Computed values

Sn2Se3 in P-3m1 | r²SCAN+rVV10 | N_5s(EF) of Sn in states/(eV·Sn atom): 0.24 | N_5p(EF) of Sn in states/(eV·Sn atom): 0.078 | N_4p(EF) of Se in states/(eV·Se atom): 0.30
MnS6Br2 in C2/m | r²SCAN+rVV10 | in-plane electron effective mass: 1.1 m0 | DOS effective mass md* of the conduction band: 1.2 m0 | effective density of states in the conduction band at 300 K: 3.4e+19 cm^-3 | E(next same-spin CB) − E(lowest CB): 0.15 eV | hole eff. mass: 3.6 m0 | in-plane effective mass of holes: 3.2 m0
Ca3LaMg2 in Pmc21 | DFT (r2SCAN) | ΔEf: -0.03 eV/atom
Rb2Cd3Br8 in C2/m | r²SCAN+rVV10 | rubidium 4p occupation number per atom: 6.0 | barycentre of the filled part of the Rb 4p band referenced to the valence band edge Ev: -9.12 eV | cadmium 4d occupation number per atom: 10 | barycentre of the filled part of the Cd 4d band referenced to the valence band edge Ev: -6.90 eV | bromine 4p occupation number per atom: 5.7 | barycentre of the filled part of the Br 4p band referenced to the valence band edge Ev: -1.15 eV
InCrF4 in C2/c | r²SCAN+U | DOS effective mass md* of the conduction band: 3.4 m0 | effective density of states in the conduction band at 300 K: 1.6e+20 cm^-3 | E(next same-spin CB) − E(lowest CB): 0.50 eV | hole eff. mass: 0.96 m0 | hole DOS effective mass: 2.0 m0 | effective DOS Nv (T = 300 K): 7.1e+19 cm^-3
Mg3FeO4 in Fmmm | r²SCAN+U | average electron effective mass: 1.60 m0
Na2Y3AgSe6 in C2/m | r²SCAN+rVV10 | ΔEf: -1.79 eV/atom
Cu2Ga in P-62m | DFT (r2SCAN) | unscreened plasma energy of the conduction electrons: 7.30 eV | smallest principal Drude plasma energy ħω_p: 6.04 eV | lowest plasmon excitation energy: 14.69 eV | Q_LSP (−ε′/ε″) at 633 nm: 0.41 | solar absorptance αs (opaque): 30 % | luminous transmittance T_lum for a 10 nm thin film: 23 %
Mn2GeTe2F2 in P-4m2 | DFT (r2SCAN) | main component Vzz of the EFG tensor at Mn: 1.39 ×10²¹ V/m² | Mn-site field-gradient asymmetry parameter: 0.22 | absolute value of the nuclear quadrupole coupling constant of manganese: 11.1 MHz | highest zero-field quadrupole resonance frequency of the Mn nuclei: 3.30 MHz | main component Vzz of the EFG tensor at Ge: -2.23 ×10²¹ V/m² | Ge-site field-gradient asymmetry parameter: 0.01
La4Si2O7S3 in I41/amd | DFT (r2SCAN) | stiffness coefficient c11: 195 GPa | stiffness coefficient c12: 76.7 GPa | stiffness coefficient c13: 67.7 GPa | stiffness coefficient c33: 198 GPa | stiffness coefficient c44: 35.6 GPa | stiffness coefficient c66: 58.9 GPa
Ba3AlSe4Cl in Pnma | r²SCAN+rVV10 | mean Bader charge on barium atoms: 1.50 e | mean Bader charge on aluminum atoms: 2.25 e | mean Bader charge on selenium atoms: -1.48 e | mean Bader charge on chlorine atoms: -0.85 e
TiFeRh4Zn2 in P4/mmm | DFT (r2SCAN) | perceptual lightness L*: 80 | a* coordinate in CIELAB color space: 0.00 | colour coordinate b*: -3 | chroma (C*ab): 3
Li2MgPuO4 in I-4m2 | r²SCAN+U | plutonium 6d occupation number per atom: 1.6 | barycentre of the filled part of the Pu 6d band referenced to the valence band edge Ev: -4.23 eV | plutonium 5f occupation number per atom: 4.9 | barycentre of the filled part of the Pu 5f band referenced to the valence band edge Ev: -1.17 eV | oxygen 2p occupation number per atom: 5.0 | barycentre of the filled part of the O 2p band referenced to the valence band edge Ev: -3.07 eV
BaGd2NiO5 in Immm | r²SCAN+U | DOS effective mass md* of the conduction band: 0.86 m0 | effective density of states in the conduction band at 300 K: 2e+19 cm^-3 | E(next same-spin CB) − E(lowest CB): 0.72 eV | hole eff. mass: 1.7 m0 | hole DOS effective mass: 2.7 m0 | effective DOS Nv (T = 300 K): 1.1e+20 cm^-3
Gd2Pt in Pnma | DFT (r2SCAN) | stiffness coefficient c44: 25.9 GPa | stiffness coefficient c55: 11.1 GPa | stiffness coefficient c66: 29.2 GPa
Ti2NbGa4 in I4/mmm | DFT (r2SCAN) | N_3d(EF) of Ti in states/(eV·Ti atom): 1.05 | N_4d(EF) of Nb in states/(eV·Nb atom): 0.68 | N_4s(EF) of Ga in states/(eV·Ga atom): 0.008 | N_4p(EF) of Ga in states/(eV·Ga atom): 0.11